Ag₂CuSnTe₄ [I4̄2m], (100) surface plane, t_film = 6.1 Å by HSE06 -> vacuum work function 5.35 eV
NiBiSe [P2₁3], (001) surface plane, t_film = 12.3 Å by HISS -> vacuum work function 4.81 eV
TaPdTe₅ [Cmcm], 2D form, 2-layer slab by HSE12 -> vacuum work function 4.89 eV
TiAuZn₂ [F4̄3m], (110) surface plane, t_film = 11.0 Å by PBEsol -> vacuum work function 4.56 eV
RuWO₅ [Pmma], (100) surface plane, t_film = 7.7 Å by HSE06 -> vacuum work function 4.53 eV
RhCo [P4mm], (110) surface plane, t_film = 7.4 Å by PBEsol -> vacuum work function 5.02 eV
Mg₄IrCu₂, (0001)-oriented slab, with a thickness of about 14 Å, orientation given in the ordered crystal's own axes by v2-sregTM -> vacuum work function 3.44 eV
Sc3Cu [Immm], (010) surface, 9.5 Å film by vdW-DF2 -> vacuum work function 3.60 eV